{"compound": "reaction MoH2Cp2* → MoH2(cyclo[CCHCHCHCH])(Cp)* + H* on Mo(110) precovered with 10.3 CO per nm²", "system": "1.75 nm² cell", "method": "optB88-vdW//rev-vdW-DF2", "remark": "the same calculation in rev-vdW-DF2 missed its lab check on clean surfaces' barriers; the barrier may be far too high, as the path may not begin at the reactant's lowest pose; any barrier to entering the layer is left out", "energy of the transition state relative to the gas-phase reactant [eV]": -0.72}